Formula; System; Theory; Remark; Result
aqueous cleavage of the Si-O bond of Si(OPO(OH)2)(OSiH3)2-OSiH3 (a cluster model of SiO2) by HF with H3O⁺; 3 additional explicit water molecules, 1 M preassociated etchant, associative pathway; ωB97M-V/C-PCM//B3LYP-D4; "this method missed its lab check; the change with temperature is unreliable"; log10 of the Eyring rate constant per bond (s⁻¹) at 80 °C and 1 M preassociated etchant 3.4
the aqueous cleavage of the Al-N bond of Al(OH)2(H2O)-NHAl(OH)2(H2O) (a cluster model of AlN) by HO2⁻ (keeping its O-O bond); 3 further explicit waters, etchant at 1 mol/L, a path on which the metal first binds the new group; LC-ωPBE-D3(BJ)/SMD//B3LYP-D4; "this method missed its lab check; the change with temperature is unreliable; the metal has fewer neighbors than in many solids, so may react far more easily than its film; the metal may hold too few waters; ωB97M-V's barriers on metals are below measured ones; forms with a further bridge, which can be much lower, were left out"; log10 of the Eyring rate constant per bond (s⁻¹) at 80 °C and 1 M etchant 2.1
Si–F bond scission via acid hydrolysis with H3O⁺(aq) in the post-halogen-etch silicon model cluster Si(SiH3)3–F; 1 M etchant, +3 explicit H2O, direct reaction, no adduct formed; ωB97M-V/C-PCM//B3LYP-D4; "this method missed its lab check; the change with temperature is unreliable; a structure keeps a stray imaginary mode; rough, as its top isn't a saddle; probably too high, as the hydronium must stay beside the bond"; "log10 of the Eyring rate constant per bond (s⁻¹) at 80 °C and 1 M etchant -4.4; log10 of the Eyring rate constant per bond (s⁻¹) at 160 °C and 1 M etchant -2.9"
aqueous cleavage of the Ge-Ge bond of GeH3-GeH3 (a cluster model of germanium) by water; in neat water with 3 additional explicit waters, direct route without adduct formation; ωB97M-V/C-PCM//B3LYP-D4; "this method missed its lab check; the change with temperature is unreliable; rough, as its top isn't a saddle; ωB97M-V's barriers for Ge and SiGe are far above those from measured etch rates"; "common logarithm of the transition-state theory (TST) rate per bond per second in pure water at 80 °C -15.4; common logarithm of the transition-state theory (TST) rate per bond per second in pure water at 160 °C -11.3"
reaction of HF(aq) with the low-k SiOCH model cluster SiF3-CH3 that cleaves the Si–C bond; 6 additional explicit water molecules, 1 M etchant, associative mechanism; ωB97M-V/C-PCM//B3LYP-D4; "this method missed its lab check; the change with temperature is unreliable"; log10 of the Eyring rate constant per bond (s⁻¹) at 80 °C and 1 M etchant -11.8
the aqueous cleavage of the Si-O bond of C8H24O4Si4 (SMILES C[Si]1(C)O[Si](C)(C)O[Si:1](C)(C)[O:2][Si](C)(C)O1, between its mapped atoms) by OH⁻; 3 further explicit waters, etchant at 1 mol/L, associative path; LC-ωPBE-D3(BJ)/SMD//B3LYP-D4; "this method missed its lab check; the change with temperature is unreliable"; log10 of the Eyring rate constant per bond (s⁻¹) at 80 °C and 1 M etchant -3.0
aqueous cleavage of the Si-O bond of SiF2-O in the ring SiF2O(SiH2O)4 (a cluster model of SiO2) by acid hydrolysis with H3O⁺; 3 additional explicit water molecules, 1 M etchant, associative mechanism; ωB97M-V/C-PCM//B3LYP-D4; "this method missed its lab check; the change with temperature is unreliable; probably too high, as the hydronium must stay beside the bond"; "log10 of the Eyring rate constant per bond (s⁻¹) at 80 °C and 1 M etchant -2.5; log10 of the Eyring rate constant per bond (s⁻¹) at 160 °C and 1 M etchant -1.7"
Al–N bond cleavage in Al(OH)2(H2O)-NHAl(OH)2(H2O) (AlN cluster model) by HF2⁻ and NH4⁺ in aqueous solution; via initial addition of the incoming ligand to the metal, 1 M etchant as a preformed complex, 3 added explicit waters; r2SCAN-D4/SMD//B3LYP-D4; "this method missed its lab check; the change with temperature is unreliable; the metal has fewer neighbors than in many solids, so may react far more easily than its film; the metal may hold too few waters; ωB97M-V's barriers on metals are below measured ones; forms with a further bridge, which can be much lower, were left out"; log10 of the Eyring rate constant per bond (s⁻¹) at 80 °C and 1 M preassociated etchant 6.9
GeH(GeH3)2-GeH3 + H2O2 reaction in water (Ge–Ge bond oxidation, Ge cluster model); one-step oxidation, [etchant] = 1 M, 3 extra explicit H2O; PBE0-D3(BJ)/SMD//B3LYP-D4; "this method missed its lab check; the change with temperature is unreliable; B3LYP-D4 and ωB97M-V disagree, so the saddle may be misplaced; ωB97M-V's barriers for Ge and SiGe are far above those from measured etch rates"; log10 of the Eyring rate constant per bond (s⁻¹) at 80 °C and 1 M etchant -11.0
aqueous reaction in which the HO2⁻ anion oxidizes the germanium–silicon bond of the SiGe model cluster Ge(SiH3)3-SiH3; 3 extra explicit H2O, [etchant] = 1 M, multistep oxidation pathway; r2SCAN-D4/SMD//B3LYP-D4; "this method missed its lab check; the change with temperature is unreliable; the vibrations don't confirm a saddle; a lower path may exist; ωB97M-V's barriers for Ge and SiGe are far above those from measured etch rates"; log10 of the Eyring rate constant per bond (s⁻¹) at 80 °C and 1 M etchant 6.3
Si–N bond cleavage by aqueous OH⁻ in the silicon nitride cluster model Si(OH)3-NHSi(OH)3; 3 additional explicit water molecules, 1 M etchant, associative mechanism; ωB97M-V/C-PCM//B3LYP-D4; "this method missed its lab check; the change with temperature is unreliable; ωB97M-V's Si-N barriers are far below those from measured etch rates"; log10 of the Eyring rate constant per bond (s⁻¹) at 80 °C and 1 M etchant 5.6
reaction SiH2F-SiH3 + F⁻ (Si-Si cleavage, aqueous, Si cluster model); 3 additional explicit water molecules, 1 M etchant, associative mechanism; DLPNO-CCSD(T)/CBS//B3LYP-D4 plus ωB97M-V/SMD solvation; "this method missed its lab check; the change with temperature is unreliable; rough, as its top isn't a saddle"; log10 of the Eyring rate constant per bond (s⁻¹) at 80 °C and 1 M etchant 1.4
NH3-assisted hydrolysis of the Si–Ge bond in the SiGe cluster model Si(GeH3)(OH)2-GeH3 in aqueous solution; 3 additional explicit water molecules, 1 M etchant, associative mechanism; ωB97M-V/C-PCM//B3LYP-D4; "this method missed its lab check; the change with temperature is unreliable; ωB97M-V's barriers for Ge and SiGe are far above those from measured etch rates"; log10 of the Eyring rate constant per bond (s⁻¹) at 80 °C and 1 M etchant 2.5
aqueous cleavage of the Hf-O bond of Hf(OH)3-OAl(OH)2(H2O) (a cluster model of doped or mixed HfO2) by HF; 3 additional explicit waters, etchant concentration 1 mol/L, via initial coordination of the entering group to the metal; LC-ωPBE-D3(BJ)/SMD//B3LYP-D4; "this method missed its lab check; the change with temperature is unreliable; the metal has fewer neighbors than in many solids, so may react far more easily than its film; the metal may hold too few waters; ωB97M-V's barriers on metals are below measured ones; forms with a further bridge, which can be much lower, were left out"; log10 of the Eyring rate constant per bond (s⁻¹) at 80 °C and 1 M etchant 4.6
the aqueous oxidation of the Si-Si bond of SiH2(SiH3)-SiH3 (a cluster model of silicon) by ClO⁻; 3 further explicit waters, etchant at 1 mol/L, multistep oxidation; LC-ωPBE-D3(BJ)/SMD//B3LYP-D4; "this method missed its lab check; the change with temperature is unreliable"; log10 of the Eyring rate constant per bond (s⁻¹) at 80 °C and 1 M etchant -0.6
aqueous cleavage of the Si-N bond of Si(OSi(OH)3)(OH)2-NHSiH3 (a cluster model of nitride with silica on it) by HF2⁻; 3 additional explicit water molecules, 1 M etchant, associative mechanism; PBE0-D3(BJ)/SMD//B3LYP-D4; "this method missed its lab check; the change with temperature is unreliable; ωB97M-V's Si-N barriers are far below those from measured etch rates"; log10 of the Eyring rate constant per bond (s⁻¹) at 80 °C and 1 M etchant 4.9
Si–Si bond oxidation by H2O2 in the presence of HCl in water (Si(SiH3)2(OH)-SiH3 cluster model of Si); 3 additional explicit water molecules, 1 M preassociated etchant, stepwise oxidation; r2SCAN-D4/SMD//B3LYP-D4; "this method missed its lab check; the change with temperature is unreliable"; log10 of the Eyring rate constant per bond (s⁻¹) at 80 °C and 1 M preassociated etchant -2.0
Si–H oxidation in Si(GeH3)(SiH3)(OH)–H (SiGe model cluster) by HO2⁻(aq); 3 extra explicit H2O, [etchant] = 1 M, multistep oxidation pathway; r2SCAN-D4/SMD//B3LYP-D4; "this method missed its lab check; the change with temperature is unreliable"; log10 of the Eyring rate constant per bond (s⁻¹) at 80 °C and 1 M etchant 7.7
H3PO4-mediated Si–N bond cleavage in the Si(NH2)3-NHSi(OH)3 cluster model of SiN_x in water; 3 additional explicit water molecules, 1 M etchant, associative mechanism; ωB97M-V/C-PCM//B3LYP-D4; "this method missed its lab check; the change with temperature is unreliable; probably overstates the barrier, as another protonated group would leave first; ωB97M-V's Si-N barriers are far below those from measured etch rates"; "log10 of the Eyring rate constant per bond (s⁻¹) at 80 °C and 1 M etchant 3.2; log10 of the Eyring rate constant per bond (s⁻¹) at 160 °C and 1 M etchant 4.7"
H3PO4-assisted hydrolysis of the Si–N bond in the SiCN cluster model Si(CH3)2(NH2)-NHSiH3 in aqueous solution; 3 additional explicit water molecules, 1 M etchant, associative mechanism; LC-ωPBE-D3(BJ)/SMD//B3LYP-D4; "this method missed its lab check; the change with temperature is unreliable; ωB97M-V's Si-N barriers are far below those from measured etch rates"; "log10 of the Eyring rate constant per bond (s⁻¹) at 80 °C and 1 M etchant 6.7; log10 of the Eyring rate constant per bond (s⁻¹) at 160 °C and 1 M etchant 7.7"
aqueous cleavage of the Si-B bond of Si(OH)3-BH3⁻ (a cluster model of boron-doped silicon) by HF; 1 M etchant, +3 explicit H2O, direct reaction, no adduct formed; ωB97M-V/C-PCM//B3LYP-D4; "this method missed its lab check; the change with temperature is unreliable"; log10 of the Eyring rate constant per bond (s⁻¹) at 80 °C and 1 M etchant 0.7
the aqueous cleavage of the Si-N bond of Si(NHSiH3)2F-NHSiH3 (a cluster model of silicon nitride) by water (helped by H2PO4⁻); 3 further explicit waters, etchant at 1 mol/L, associative path; r2SCAN-D4/SMD//B3LYP-D4; "this method missed its lab check; the change with temperature is unreliable; ωB97M-V's Si-N barriers are far below those from measured etch rates"; "log10 of the Eyring rate constant per bond (s⁻¹) at 80 °C and 1 M etchant 5.5; log10 of the Eyring rate constant per bond (s⁻¹) at 160 °C and 1 M etchant 5.1"
Cl⁻-induced W–O bond scission in the WO3 model cluster WO2(OH)-OWO2OH in water; 3 additional explicit waters, etchant concentration 1 mol/L, via initial coordination of the entering group to the metal; ωB97M-V/C-PCM//B3LYP-D4; "this method missed its lab check; the change with temperature is unreliable; the metal has fewer neighbors than in many solids, so may react far more easily than its film; the metal may hold too few waters; ωB97M-V's barriers on metals are below measured ones; forms with a further bridge, which can be much lower, were left out"; log10 of the Eyring rate constant per bond (s⁻¹) at 80 °C and 1 M etchant 4.8
the aqueous cleavage of the Ge-O bond of Ge(OGeH3)(OH)2-OGeH3 (a cluster model of GeO2) by HCl; 3 further explicit waters, etchant at 1 mol/L, its parts already together, associative path; r2SCAN-D4/SMD//B3LYP-D4; "this method missed its lab check; the change with temperature is unreliable"; log10 of the Eyring rate constant per bond (s⁻¹) at 80 °C and 1 M preassociated etchant 7.4